Simulation summary

Compound & Space group & System & Functional & Remark & Highest-frequency Γ mode without LO–TO splitting [1/cm] \\
\hline
Ni3Sn & P63/mmc & - & MACE-MPA-0 (machine-learned potential) & without LO-TO splitting & 238 \\
hexagonal perovskite barium nickelate & - & - & DFT (LDA) & without LO-TO splitting & 675 \\
Hf2GeN4 & I-42d & - & DFT-r2SCAN & without LO-TO splitting & 796 \\
ordered Mo0.75W0.25N & P-6m2, hexagonal & +1.6% uniaxial deformation along [11-20], cell otherwise fixed & DFT-r2SCAN & without LO-TO splitting & 581 \\
1T-titanium disulfide & - & - & vdW-DF-cx & without LO-TO splitting & 377 \\
Nb5Cu & Cmmm & on the lattice of V5Cu & DFT-HSE06 & without LO-TO splitting & 346 \\
ordered K0.2Na0.8Cl & R-3m, rhombohedral & - & PET-MAD-S 1.6 (machine-learned potential) & without LO-TO splitting & 248 \\
CrGe2 & I4/mmm & - & SevenNet-0 (machine-learned potential) & without LO-TO splitting & 170 \\
Au9CdIn2 & P-3m1, trigonal & - & MACE-MPA-0 (machine-learned potential) & without LO-TO splitting & 126 \\
Ta2Pt3 & I4/mmm, tetragonal & - & DFT-HSE06 & without LO-TO splitting & 197 \\
YHOSe & P21/m, monoclinic & -1.5% (001) biaxial strain & DFT-r2SCAN & without LO-TO splitting & 3646 \\
ordered Ge0.7Si0.3 & R3m, rhombohedral & - & DFT-r2SCAN & without LO-TO splitting & 473 \\